We ran B2GP-PLYP-D3(BJ)//ωB97X-D3(BJ) on the gas-phase ion-pair formation e⁻ + AsH2(OSiMe3) → AsH(OSiMe3)⁺ + H⁻ + e⁻ (remark: not checked against measurements) and found that its reaction threshold energy from thermochemistry at 0 K is 9.92 eV.
When a Zn atom (bonded to 5 O; to 6 O without the defect; 2.43 Å from the defect) at an O vacancy (charge +2; the missing O was bonded to 2 In, 1 Ga and 1 Zn; nearest metals In at 2.3 Å, Zn at 2.4 Å, In at 2.5 Å, Ga at 2.8 Å and Zn at 3.3 Å) in non-crystalline InGaZnO4 is calculated with LAK on r2SCAN geometries (remark: such values missed their lab check; a learned potential made the glass), the ⁶⁷Zn quadrupole coupling constant (C_Q) is 16.9 MHz.
We ran transition-state theory on r2SCAN+rVV10 on bis(ethylcyclopentadienyl)ruthenium adsorbed on a full inhibitor layer of 3-hexyne (bound by hexyne + H* → C6H11*; 2.7 per nm²), less one molecule per cell, on amorphous TiO2 surface with an OH density of 4.1 nm⁻² (1.46 nm² cell, gas at 10 Pa) (remark: not checked against measurements; one patch of a glass that a learned potential made; with estimated vibrations) and found that its lg θeq for molecular adsorption at 250 °C, with no reactions considered is -4.8.
When titanium-doped ZrO2 in the polar Pca2_1 phase, Ti on 6.25% of cation sites ((001) film at +1% biaxial strain, one quasi-random Zr30Ti2O64 cell) is calculated with r2SCAN+rVV10, the mean Bader charge on Ti atoms is 2.35 e, the mean Bader charge on Zr atoms is 2.69 e and the mean Bader charge on O atoms is -1.34 e.
When the gas-phase ligand-exchange pathway from Co(tmeda)Cl2 + Si2H6 to CoH(tmeda)Cl + SiH3SiH2Cl (tmeda: tetramethylethylenediamine) is calculated with ωB97M-V//ωB97X-D3(BJ), the Eckart κ(T) for the highest transition state at T = 100 °C is 1, the Eckart κ(T) for the highest transition state at T = 200 °C is 1, the Eckart κ(T) for the highest transition state at T = 300 °C is 1 and the Eckart κ(T) for the highest transition state at T = 400 °C is 1.
When C on O's site next to Ga on Al's site in α-Al2O3 [R-3c] (charge +2, C1 symmetry, local vibrational mode: the only one) is calculated with r2SCAN meta-GGA (remark: its lab check passed, but had no case like this), the harm. freq. is 936 cm-1, the harmonic frequency with ¹³C substituted for ¹²C at the defect C atom is 911 cm-1 and the ¹⁸O-labelled mode wavenumber in the harmonic approximation (label replacing one ¹⁶O at 1.52 Å from the C of the defect) is 931 cm-1.
When an O atom (bonded to N) of intact adsorbed NO on clean Rh(111) surface (coverage 1.01 per nm²) is calculated with RPBE ΔSCF on r2SCAN+rVV10 geometries (remark: not checked against measurements), the oxygen 1s core-electron binding energy shift (ΔCEBE) from O bonded to 2 H in gaseous H2O, after addition of the work function of the surface without adsorbate is -4.19 eV.
When the gas-phase dissociative electron attachment e⁻ + GeF4(NHMe2) → GeF3(NHMe2) + F⁻ is calculated with ωB97M-V//ωB97X-D3(BJ) (remark: not checked against measurements), the reaction threshold energy from thermochemistry at 0 K is 1.95 eV.
We ran r2SCAN+rVV10 on a Cl atom (in AlCl; bonded to Al) of the adsorbed product of the step O-H* + O-AlMeCl* → (O)2AlCl* + CH4 (earlier: AlMe2Cl monomer binds at O-H and loses Me as CH4) on amorphous SiO2 with 4.1 OH per nm² (coverage 0.69 per nm²) (remark: one small patch, and a learned potential made the glass; the surface is metastable, as it has a lower form; the product may have lower forms) and found that its chlorine–aluminum bond length is 2.11 angstrom and its vertical distance above the highest heavy atom of the adsorbate-free surface is 1.8 angstrom.
When interstitial C in beta-Si3N4 [P63/m] (net spin 2 μB at charge 0 and 1 μB at charge -1) is calculated with HSE06 hybrid DFT (remark: such energies were too low in their lab check), the Eem^vert (e⁻ capture, initial q = 0) is 1.99 eV, the vertical photoionization energy for electron emission from charge state -1 is 4.85 eV, the vertical optical emission energy, defect to valence band, charge -1 before capture is 0.91 eV and the E_opt (vertical), hole photoionization to the valence band from charge 0 is 3.78 eV.
When H transfer to the surface (H2O* → OH* + H*) on the Si-terminated (112) slab of tetragonal MoSi2 with a preadsorbed O layer of 14.5 atoms nm⁻² (1.24 nm² cell) is calculated with RPBE//rev-vdW-DF2 (remark: the layer has a lower arrangement that the search missed; the barrier may be too high, as the path starts above the reactants' lowest state; the surface itself rearranges; the layer rearranges into a higher form than its reference, and a lower one may exist; may include a further rebuilding of the surface; any barrier to entering the layer is left out), the transition-state level on the energy profile, with the gas-phase reactant as zero is 0.73 eV.
When acac* → CH3C(O)CHC(CH2)O* + H* on the Co(0001) surface (acac: acetylacetonate) is calculated with rev-vdW-DF2 (remark: this method missed its lab check), the forward activation barrier from the adsorbed reactant is 0.85 eV.
When the mean line of the regular Ga atoms inside the In0.5Ga0.5P in a stack of fully strained In0.5Ga0.5P on (001) GaAs is calculated with HSE06 ΔSCF (remark: one small model of the interface; the alloy is an ordered stand-in; includes this model's interface dipole), the Ga 2p XPS chemical shift relative to the free GaCl3 molecule (solid referred to the valence band edge of GaAs, molecule to the vacuum level) is -9.50 eV.
We ran r2SCAN + defect scattering theory on a Si-for-Al substitution in ruthenium aluminide [Pm-3m, no. 221] (remark: not checked against measurements) and found that its dilute-limit defect resistivity per at.% is 0.502 μΩ cm per at.%.
We ran ωB97M-V//ωB97X-D3(BJ) on the gas-phase ion-pair formation e⁻ + NHiPr → iPr⁺ + NH⁻ + e⁻ (parent molecule: isopropylaminyl radical) (remark: not checked against measurements) and found that its reaction threshold energy from thermochemistry at 0 K is 10.25 eV.
When gaseous PdOCl (name: chlorooxopalladium) is calculated with ωB97M-V//ωB97X-D3(BJ) (remark: not checked against measurements; spin-contaminated), the vertical ionization energy is 10.65 eV and the adiabatic ionization energy is 10.61 eV.
We ran HSE06 on r2SCAN geometries on 1.85 at.% In-substituted Ge (Fd-3m, impurity density 8.1×10²⁰ cm⁻³) (periodic array of neutral dopants, at the undoped r2SCAN lattice, no spin-orbit coupling, conduction band edge taken at L) (remark: not checked against measurements) and found that its p/NA is 1.
We ran PBE0-D3(BJ)//ωB97X-D3(BJ) on the gas-phase dissociative electron attachment e⁻ + CH2I2 → CH2I + I⁻ (remark: not checked against measurements) and found that its reaction threshold energy from thermochemistry at 0 K is -0.84 eV.
When the gas-phase dissociative ionization e⁻ + CH2=C=O → CO⁺ + CH2 + 2 e⁻ (parent molecule: ketene) is calculated with r2SCAN-D4//ωB97X-D3(BJ), the reaction threshold energy from thermochemistry at 0 K is 17.33 eV.
When N on O's site in monoclinic HfO2 [P21/c] (on the O site with 3 Hf neighbours at a mean 2.08 Å, net spin 1 μB at charge +2 and 0 μB at charge +1, in a metastable form at charge +1) is calculated with DD-r2SCAN (remark: it has rearranged away from the named sites; one charge is never the lowest (negative U); the host also self-traps holes; such barriers missed their lab check, and real ones can be far lower), the Eb (Marcus), hole capture, q = +1 is 0.17 eV.
When the gas-phase reaction Ca(thd)2 → Ca(thd) + thd (thd: 2,2,6,6-tetramethyl-3,5-heptanedionato) is calculated with a collision-limit estimate on ωB97M-V//PBE0-D3(BJ) (remark: not checked against measurements), the log10(k∞,max/s⁻¹) at 200 °C is -36.7, the log10(k∞,max/s⁻¹) at 300 °C is -26.5 and the log10(k∞,max/s⁻¹) at 400 °C is -19.3.
We ran r2SCAN ΔSCF on r2SCAN+rVV10 geometries on a Hf atom (bonded to 4 Cl, and to P of the surface) of intact adsorbed HfCl4 on clean (110)-oriented InP surface (coverage 0.68 per nm²) (remark: its lab check passed, but had no case like this; its calibration, in a metal, may not carry over; less sure, as electrons probably drifted into a level that the hole pulls down; less sure for a transition metal in a compound) and found that its Hf 4f7/2 binding energy (referenced to the vacuum level of the adsorbate-free surface, calibrated to one measured line) is 21.84 eV.
We ran r2SCAN meta-GGA on an Al vacancy in Re2Al [I4/mmm, no. 139] (remark: not checked against measurements) and found that its saddle-point volume minus initial-state volume for a basal-plane jump is 6.8 Å3, its ν* (Vineyard), ⊥ c is 2.9 THz and its absolute value of the imaginary vibrational frequency at the transition state for diffusion within the basal plane is 7.8 THz.
We ran r2SCAN ΔSCF on r2SCAN+rVV10 geometries on a fluorinated bixbyite In2O3(111) slab with 10.1 F atoms per nm² of surface (remark: its lab check passed, but had no case like this; one of several forms of this termination) and found that its vacuum-referenced O 1s XPS binding energy of the interior component at a depth of roughly 5 Å (calibrated to a single measured peak) is 536.09 eV.